First-principles data

Ca2MgAsN in P4/mmm; DFT (r2SCAN); shear modulus: 62.3 GPa; Young modulus: 146 GPa; Poisson coefficient: 0.17; density: 3.35 g/cm3; modulus of hydrostatic compression: 73.6 GPa; universal anisotropy factor AU: 0.11
V2IrPd3 in Pmm2; DFT (r2SCAN); shear modulus: 81.6 GPa; Young modulus: 216 GPa; Poisson coefficient: 0.32; density: 11.9 g/cm3; modulus of hydrostatic compression: 204 GPa; universal anisotropy factor AU: 1.4
V2WMn in P4/mmm; DFT (r2SCAN); shear modulus: 107 GPa; Young modulus: 258 GPa; Poisson coefficient: 0.21; density: 10.1 g/cm3; modulus of hydrostatic compression: 149 GPa; universal anisotropy factor AU: 0.06
BaZrF6 in P2_1/c; DFT (r2SCAN); shear modulus: 18.1 GPa; Young modulus: 48.6 GPa; Poisson coefficient: 0.35; density: 5.01 g/cm3; modulus of hydrostatic compression: 51.8 GPa; universal anisotropy factor AU: 1.5